{"formula": "Ga2Ru2YC", "sg": "#123", "xc": "HSE12s", "N(E) within ~0.4 eV of EF [states/eV per atom]": 0.330}
{"formula": "D019 Fe3Ge", "case": "substitutional Ru impurity at the Ge site (RuGe), substituted fraction x = 1/6", "xc": "GGA-PBEsol", "remark": "doubtful", "N(E) within ~0.4 eV of EF [states/eV per atom]": 1.056, "degree of spin polarisation around EF [%]": -2.12, "net magnetic moment of the simulation cell (spin only) [μB]": 32.89, "largest local magnetic moment (spin contribution) [μB]": 2.062}
{"formula": "CrTaHfN3", "sg": "#12", "xc": "GGA-PBEsol", "N(E) within ~0.4 eV of EF [states/eV per atom]": 0.415, "degree of spin polarisation around EF [%]": -3.71, "Voigt–Reuss–Hill shear modulus [GPa]": 141.1, "Young's modulus (Voigt–Reuss–Hill average) [GPa]": 363.0, "highest Γ-point phonon frequency of the simulation cell [cm-1]": 688.6, "largest local magnetic moment (spin contribution) [μB]": 1.946}
{"formula": "CrW3CN3", "sg": "#156", "xc": "r²SCAN", "N(E) within ~0.4 eV of EF [states/eV per atom]": 0.513}
{"formula": "Sn2Ge3C", "sg": "Cm", "xc": "BEEF-vdW", "N(E) within ~0.4 eV of EF [states/eV per atom]": 0.073}
{"formula": "Hf5ScN6", "sg": "#12", "case": "neutral N vacancy (VN) (site 1 of 2), cell size N_atoms = 36", "xc": "r2SCAN+SOC", "N(E) within ~0.4 eV of EF [states/eV per atom]": 0.292}
{"formula": "Ti5Si4", "sg": "P41212", "case": "Ge substituting for Si (site 2 of 2), 1 in 16", "xc": "r2SCAN+D3(BJ)-ATM", "N(E) within ~0.4 eV of EF [states/eV per atom]": 0.588}
{"formula": "L12 GaFe3", "case": "substitutional Pt impurity at the Fe site (PtFe), with 16.7% platinum", "xc": "OFR2", "N(E) within ~0.4 eV of EF [states/eV per atom]": 0.544, "degree of spin polarisation around EF [%]": -55.83, "net magnetic moment of the simulation cell (spin only) [μB]": 12.18, "largest local magnetic moment (spin contribution) [μB]": 2.523}
{"formula": "4Hb-TaS2", "sg": "P63/mmc", "xc": "mTASK", "N(E) within ~0.4 eV of EF [states/eV per atom]": 0.492}
{"formula": "Hf4S4SeTe3", "sg": "P3m1", "xc": "rVV10", "N(E) within ~0.4 eV of EF [states/eV per atom]": 0.271}
{"formula": "Pd3Hf", "sg": "#221", "xc": "rev-vdW-DF2", "remark": "doubtful", "N(E) within ~0.4 eV of EF [states/eV per atom]": 0.619}
{"formula": "Al6Ru", "sg": "#63", "case": "substitutional Cr impurity at the Ru site (CrRu), substituted fraction x = 1/4", "xc": "r²SCAN", "N(E) within ~0.4 eV of EF [states/eV per atom]": 0.262}
{"formula": "Pt6Rh2Ru", "sg": "#12", "case": "neutral Ru vacancy (VRu), cell size N_atoms = 36", "xc": "r²SCAN", "N(E) within ~0.4 eV of EF [states/eV per atom]": 1.386}
{"formula": "FeTi5N6", "sg": "#12", "xc": "r²SCAN", "remark": "not the ground state", "N(E) within ~0.4 eV of EF [states/eV per atom]": 0.389, "degree of spin polarisation around EF [%]": -12.96, "largest local magnetic moment (spin contribution) [μB]": 3.400}
{"formula": "Al5Ir", "sg": "#140", "case": "neutral H interstitial (H_i), cell size N_atoms = 24", "xc": "BLYP", "N(E) within ~0.4 eV of EF [states/eV per atom]": 0.271}
{"formula": "Ti5Nb3C8", "sg": "#160", "case": "substitutional Sc impurity at the Ti site (ScTi) (site 4 of 5), with 6.67% scandium", "xc": "SG4", "N(E) within ~0.4 eV of EF [states/eV per atom]": 0.271}
{"formula": "6R-CaSi2", "case": "neutral Si vacancy (VSi) (site 1 of 2), cell size N_atoms = 24", "xc": "GGA-PBEsol", "remark": "doubtful", "N(E) within ~0.4 eV of EF [states/eV per atom]": 0.262}
{"formula": "Al7La2Mg", "sg": "#115", "case": "substitutional Cd impurity at the Al site (CdAl) (site 1 of 5), substituted fraction x = 1/28", "xc": "HSE12s", "N(E) within ~0.4 eV of EF [states/eV per atom]": 0.390}
{"formula": "Zr3TaTe8", "sg": "R-3m", "xc": "r2SCAN+SOC", "N(E) within ~0.4 eV of EF [states/eV per atom]": 0.415}
{"formula": "Cu2ZnAlTe4", "sg": "I-42m", "xc": "LDA", "N(E) within ~0.4 eV of EF [states/eV per atom]": 0.445}
{"formula": "Ir2Ca3B", "sg": "#15", "xc": "HISS", "N(E) within ~0.4 eV of EF [states/eV per atom]": 0.358}
{"formula": "W3Re2Ta2", "sg": "#8", "xc": "HSE06", "N(E) within ~0.4 eV of EF [states/eV per atom]": 0.361, "ΔH_mix relative to Ta2W5 (C2/m) and Ta2Re5 (C2/m) [meV atom⁻¹]": -71.86}
{"formula": "CoZrHfSi2", "sg": "#12", "case": "neutral Co-on-Hf antisite defect (CoHf), cell size N_atoms = 30", "xc": "r²SCAN", "remark": "doubtful: the cells may be in different spin or electronic states, so their differences needn't come from the stated change", "N(E) within ~0.4 eV of EF [states/eV per atom]": 0.500}
{"formula": "Pt2NiCoZr4", "sg": "#6", "xc": "GGA-PBEsol", "N(E) within ~0.4 eV of EF [states/eV per atom]": 0.784, "Voigt–Reuss–Hill shear modulus [GPa]": 42.40, "Young's modulus (Voigt–Reuss–Hill average) [GPa]": 117.2, "highest Γ-point phonon frequency of the simulation cell [cm-1]": 215.0, "ΔH_mix relative to Zr2CoPt (Pmc21) and Zr2NiPt (Pmc21) [meV atom⁻¹]": -4.501, "Hill-averaged Poisson ratio": 0.382}
{"formula": "Ag5In2Sn", "sg": "Pmmm", "xc": "LDA", "N(E) within ~0.4 eV of EF [states/eV per atom]": 0.339}
{"formula": "NiPt2Fe", "sg": "#123", "case": "substitutional vanadium impurity at the Pt site, substituted fraction x = 1/16", "xc": "vdW-DF2", "remark": "doubtful", "N(E) within ~0.4 eV of EF [states/eV per atom]": 1.031, "degree of spin polarisation around EF [%]": -44.77, "net magnetic moment of the simulation cell (spin only) [μB]": 31.19, "largest local magnetic moment (spin contribution) [μB]": 2.891}
{"formula": "ordered In2BiSe0.5S3.5", "sg": "#8", "xc": "r²SCAN", "N(E) within ~0.4 eV of EF [states/eV per atom]": 0.257}
{"formula": "CoMoTiHf", "sg": "#216", "case": "neutral Hf-on-Co antisite defect (HfCo), cell size N_atoms = 32", "xc": "r²SCAN", "N(E) within ~0.4 eV of EF [states/eV per atom]": 0.641}
{"formula": "Al2Ti6N", "sg": "#164", "case": "neutral Al-on-Ti antisite defect (AlTi), cell size N_atoms = 27", "xc": "r2SCAN+rVV10", "N(E) within ~0.4 eV of EF [states/eV per atom]": 0.848}
{"formula": "PdTa3", "sg": "#223", "xc": "r2SCAN+SOC", "N(E) within ~0.4 eV of EF [states/eV per atom]": 0.940}
{"formula": "Ti5V3C4", "sg": "Cm", "case": "neutral Ti vacancy (site 4 of 5), 36-atom cell", "xc": "optB88-vdW", "N(E) within ~0.4 eV of EF [states/eV per atom]": 0.818}
{"formula": "MoTiHfSi6", "sg": "#3", "case": "neutral Hf-on-Mo antisite defect (HfMo), cell size N_atoms = 36", "xc": "GGA-PBEsol", "N(E) within ~0.4 eV of EF [states/eV per atom]": 0.291}